Computed values

crystal, space group, case, method, remark, result
CsRbLi3I5, Cm, -, r2SCAN, -, calculated band-gap energy 4.58 eV
ordered Hf0.25Zr0.25Ti0.5S2, P3m1, -, MGGAC, -, calculated smallest direct gap 0.862 eV
Zn3BeS4, P-4m2, -, HSE06, -, calculated smallest direct gap 3.886 eV
Mg2Sc2MoWO8, C2/m, at 10 GPa, HSE06, not the ground state, lattice constant a 10.41 Å; cell parameter along the b axis 6.223 Å; unit-cell edge length c 5.676 Å; mass density 5.869 g/cm3; ⟨dNN⟩ 1.969 Å; minimum distance from Mg to its nearest neighbors 1.916 Å
AlRh2Cd, Fm-3m, fixed CdRh2In cell, mBEEF, -, density of states within about 0.2 eV of the Fermi energy 0.351 states/eV per atom; average vF 6.618 10⁵ m/s
ordered Ta0.5Nb0.5As2, Cm, -, MACE-MPA-0 (machine-learned potential), -, min. optical phonon freq. at Γ (imag. as negative) 118.4 1/cm
W3Ta2HfC6, P4mm, -, PBEsol, -, min. optical phonon freq. at Γ (imag. as negative) 56.67 1/cm
Zr2VTiSi4, Pm, -, LDA, -, density of states within about 0.2 eV of the Fermi energy 0.542 states/eV per atom